{"formula": "(100)-cut slab of alpha-PbO2-type GeO2 (Pbcn) with 2 cationic layers and vacuum on both sides", "case": "indices in the a, b, c = 4.3, 5.3, 4.8 Å setting, adsorbate-free", "xc": "one-shot HSE06 on r2SCAN+rVV10 orbitals and geometries", "remark": "not checked against measurements", "energy of the crystal that it was cut from relative to the bulk rutile (P42/mnm) phase [meV per cation]": 115}